[DFT-r2SCAN] lithium strontium copper fluoride Li4SrCu3F12 (space group Im-3, #204): mean surface energy of the equilibrium shape = 0.65 J/m², flatness of the equilibrium shape = 1, elongation of the equilibrium shape = 1, formation energy of a 5 nm particle = -2.696 eV per atom
[DFT-r2SCAN] sodium scandium zirconium boride NaScZr2B5 (space group P-3m1, #164): mean surface energy of the equilibrium shape = 0.89 J/m², share of the equilibrium shape on its main form of face = 74 %, elongation of the equilibrium shape = 1
[DFT-r2SCAN] A15 Fe (space group Pm-3n): mean surface energy of the equilibrium shape = 2.22 J/m², flatness of the equilibrium shape = 1, elongation of the equilibrium shape = 1, sphericity of the equilibrium shape = 0.98, formation energy of a 5 nm particle = 0.286 eV per atom; vs experiment: Fe (bcc, Im-3m): mean surface energy 2.1 J/m²
[DFT-r2SCAN] Ti2FeHg2 (space group I4/mmm): mean surface energy of the equilibrium shape = 1.04 J/m², share of the equilibrium shape on its main form of face = 38 %, flatness of the equilibrium shape = 1.53, elongation of the equilibrium shape = 1, sphericity of the equilibrium shape = 0.89, formation energy of a 5 nm particle = 0.071 eV per atom
[r2SCAN+rVV10] Sr4BeSb2Te2 (space group P4_2/mmc, #131): mean surface energy of the equilibrium shape = 0.47 J/m², share of the equilibrium shape on its main form of face = 70 %, flatness of the equilibrium shape = 1, elongation of the equilibrium shape = 1.26, formation energy of a 5 nm particle = -1.248 eV per atom
[r2SCAN+rVV10] KCa2PdSbO6 (space group C2/c, #15): mean surface energy of the equilibrium shape = 1.03 J/m², share of the equilibrium shape on its main form of face = 44 %, flatness of the equilibrium shape = 1.12, elongation of the equilibrium shape = 1.41, sphericity of the equilibrium shape = 0.90, formation energy of a 5 nm particle = -2.004 eV per atom
[DFT-r2SCAN] hafnium niobium tin carbide Hf5Nb13Sn8C12 (space group P2/m, #10): mean surface energy of the equilibrium shape = 0.82 J/m², share of the equilibrium shape on its main form of face = 67 %, flatness of the equilibrium shape = 3.78, elongation of the equilibrium shape = 1.03, sphericity of the equilibrium shape = 0.66, formation energy of a 5 nm particle = -0.461 eV per atom
[DFT-r2SCAN] LuCuO2 (space group P63/mmc): mean surface energy of the equilibrium shape = 1.11 J/m², share of the equilibrium shape on its main form of face = 61 %, flatness of the equilibrium shape = 1, elongation of the equilibrium shape = 1.6, sphericity of the equilibrium shape = 0.91, formation energy of a 5 nm particle = -2.442 eV per atom
[r2SCAN+rVV10] Bi2In11Se16 (space group R-3m): mean surface energy of the equilibrium shape = 0.22 J/m², share of the equilibrium shape on its main form of face = 58 %, flatness of the equilibrium shape = 2.8, elongation of the equilibrium shape = 1, sphericity of the equilibrium shape = 0.74, formation energy of a 5 nm particle = -0.496 eV per atom
[DFT-r2SCAN] lithium calcium molybdenum oxide Li4CaMo3O12 (space group P2/c, #13): mean surface energy of the equilibrium shape = 0.40 J/m², share of the equilibrium shape on its main form of face = 51 %, flatness of the equilibrium shape = 1.33, elongation of the equilibrium shape = 1.4, sphericity of the equilibrium shape = 0.86, formation energy of a 5 nm particle = -2.359 eV per atom
[r2SCAN+rVV10] NaBa2La4Ni2Zn16Si2 (space group I4/mmm): mean surface energy of the equilibrium shape = 0.61 J/m², share of the equilibrium shape on its main form of face = 62 %, flatness of the equilibrium shape = 3.35, elongation of the equilibrium shape = 1, sphericity of the equilibrium shape = 0.73, formation energy of a 5 nm particle = -0.251 eV per atom
[r2SCAN+rVV10] CsCl-type ruthenium monosilicide (space group Pm-3m, #221): mean surface energy of the equilibrium shape = 2.04 J/m², flatness of the equilibrium shape = 1, elongation of the equilibrium shape = 1, sphericity of the equilibrium shape = 0.93, formation energy of a 5 nm particle = -0.463 eV per atom
[DFT-r2SCAN] Hf2O3S (space group P2_1/c, #14): mean surface energy of the equilibrium shape = 0.83 J/m², share of the equilibrium shape on its main form of face = 52 %, flatness of the equilibrium shape = 2.39, elongation of the equilibrium shape = 1.02, sphericity of the equilibrium shape = 0.80, formation energy of a 5 nm particle = -3.135 eV per atom
[DFT-r2SCAN] C40 titanium disilicide, face: (1 0 0): mean surface energy of the equilibrium shape = 1.65 J/m², flatness of the equilibrium shape = 1, elongation of the equilibrium shape = 1.09, sphericity of the equilibrium shape = 0.93, formation energy of a 5 nm particle = -0.324 eV per atom, share of the equilibrium shape on {100} = 0.0 %
[r2SCAN+rVV10] Ta8Se7S7 (space group R3) (remark: with most of the surface rearranged): mean surface energy of the equilibrium shape = 0.94 J/m², share of the equilibrium shape on its main form of face = 25 %, flatness of the equilibrium shape = 1.65, elongation of the equilibrium shape = 1, sphericity of the equilibrium shape = 0.91, formation energy of a 5 nm particle = -0.923 eV per atom
[DFT-r2SCAN] Hf2Zr7InC8Sb (space group R3m, #160): mean surface energy of the equilibrium shape = 0.51 J/m², share of the equilibrium shape on its main form of face = 85 %, flatness of the equilibrium shape = 11.02, elongation of the equilibrium shape = 1